[r2SCAN+rVV10] rhenium cluster (n = 5) on a monolayer WSe2 support, lowest-lying isomer found, unreacted with the support (remark: this method missed its lab check): energy per atom relative to the bulk metal = 3.82 eV, cluster binding energy per atom with respect to atoms in vacuum (> 0 if bound) = 4.14 eV
[DFT (PBEsol)] Ni 4-mer on Si(111) with a complete CH3 termination of one CH3 on every top Si atom, lowest-lying isomer found, unreacted with the support (remark: the same calculation in r2SCAN+rVV10 missed its lab check; may include a change of the surface itself; an atom lies within the surface; the flat form isn't level): energy per atom relative to the bulk metal = 0.60 eV, cluster binding energy per atom with respect to atoms in vacuum (> 0 if bound) = 4.86 eV, ΔE of fission into supported clusters of size 2 and 2 = 2.41 eV
[RPBE] Pd6/Cu(111), lowest-lying isomer found, unreacted with the support (remark: the same calculation in r2SCAN+rVV10 missed its lab check; a larger cell may hold a lower, longer shape; this method wrongly makes the bulk metal magnetic): energy per atom relative to the bulk metal = 0.23 eV
[DFT (PBEsol)] Ru_5/ZnO(10-10) (wurtzite, bare surface), lowest-lying isomer found, unreacted with the support (remark: the same calculation in r2SCAN+rVV10 missed its lab check): energy per atom relative to the bulk metal = 2.59 eV, cluster binding energy per atom with respect to atoms in vacuum (> 0 if bound) = 5.18 eV
[r2SCAN+rVV10] supported Co_4 cluster on the θ-TaN(0001) surface with a complete NH layer in the next N positions, lowest-lying isomer found, unreacted with the support (remark: this method missed its lab check; a lower flat form between the capping groups may have been missed; the program warned about an electronic state; the slab's magnetism may be an artefact; a cluster changed between flat and heaped in this method; its magnetic state differs between methods; an idealized termination; the reference is hcp Co, though this method puts fcc lower): energy per atom relative to the bulk metal = 1.92 eV
[DFT (PBEsol)] 3-atom Cu cluster on TiN(111), with a full layer of O in the places of the next N, and H on one O in three, lowest-lying isomer found, unreacted with the support (remark: the same calculation in r2SCAN+rVV10 missed its lab check; an idealized termination): energy per atom relative to the bulk metal = 1.80 eV, cluster binding energy per atom with respect to atoms in vacuum (> 0 if bound) = 2.28 eV
[r2SCAN+rVV10] adsorbed palladium cluster of 3 atoms on clean α-Al2O3(0001), lowest-lying isomer found, unreacted with the support (remark: this method missed its lab check; this method wrongly makes the bulk metal magnetic; the flat form isn't level): energy per atom relative to the bulk metal = 1.91 eV
[rev-vdW-DF2] Ir_6 on β-Si3N4(10-10) (4.5 NH2 nm⁻² and 4.5 NH nm⁻²), lowest-lying isomer found, unreacted with the support (remark: the same calculation in r2SCAN+rVV10 missed its lab check; may include a change of the surface itself; an atom lies within the surface): energy per atom relative to the bulk metal = 2.64 eV, cluster binding energy per atom with respect to atoms in vacuum (> 0 if bound) = 5.07 eV
[rev-vdW-DF2] Ru4 cluster on freestanding monolayer MoS2 with one in 16 top S atoms missing, lowest-lying isomer found, unreacted with the support (remark: the same calculation in r2SCAN+rVV10 missed its lab check; rests on an intact structure that is metastable against reacting with the surface): energy per atom relative to the bulk metal = 2.27 eV, cluster binding energy per atom with respect to atoms in vacuum (> 0 if bound) = 4.89 eV
[rev-vdW-DF2] a 3-atom Cu cluster on Ge(100)-(2×1), with one H on each dimer atom, lowest form found, unreacted with the surface (remark: the same calculation in r2SCAN+rVV10 missed its lab check; rests on an intact structure that is metastable against reacting with the surface; the flat form isn't level): energy per atom relative to the bulk metal = 1.34 eV, cluster binding energy per atom with respect to atoms in vacuum (> 0 if bound) = 2.26 eV
[r2SCAN+rVV10] supported Co_2 cluster on bare NiAl(110), lowest-lying isomer found, unreacted with the support (remark: this method missed its lab check; the reference is hcp Co, though this method puts fcc lower): energy per atom relative to the bulk metal = 1.22 eV
[DFT (PBEsol)] Ru_4/α-cristobalite SiO2(101) with 4.9 single Si–OH groups per nm², lowest-lying isomer found, unreacted with the support (remark: the same calculation in r2SCAN+rVV10 missed its lab check; rests on an intact structure that is metastable against reacting with the surface): energy per atom relative to the bulk metal = 3.74 eV, cluster binding energy per atom with respect to atoms in vacuum (> 0 if bound) = 4.03 eV, ΔE of fission into supported clusters of size 2 and 2 = 5.14 eV